| Formula | Symmetry | Functional | Remark | Total magnetic moment per atom [Bohr magnetons per atom] |
|---|---|---|---|---|
| TaSnOF5 | P-1 | r2SCAN+rVV10 | - | 0.00 |
| Cu2CO3Br2 | C2 | r2SCAN+rVV10 | - | 0.00 |
| HgRbAs | P63/mmc | r2SCAN | - | 0.00 |
| orthorhombic VCaO3 | - | r2SCAN | the magnetic order is undecided | 0.20 |
| YbOBr | P4/nmm | r2SCAN | - | 0.33 |
| OsFeO4 | Pnc2 | r2SCAN+U | - | 0.00 |
| AgAsTeO6 | Imma | r2SCAN | - | 0.00 |
| Sr2BC2N2(CN) | Cm | r2SCAN+rVV10 | - | 0.00 |
| Cr2BiAgO6 | Imm2 | r2SCAN | - | 0.40 |
| orthorhombic tin(II) fluoride | - | r2SCAN+rVV10 | - | 0.00 |
| U2N2Se | P-3m1 | r2SCAN | - | 0.00 |
| Na5LaSe4 | I222 | r2SCAN+rVV10 | - | 0.00 |
| K2Ca(OH)2Se·6H2O | P4mm | r2SCAN+rVV10 | - | 0.00 |
| Ru4Cs3P5 | C2/m | r2SCAN | - | 0.00 |
| Sb2TeSe2 | R3m | rev-vdW-DF2 | - | 0.00 |
| PdMnF4 | Pmmm | r2SCAN+U | - | 0.00 |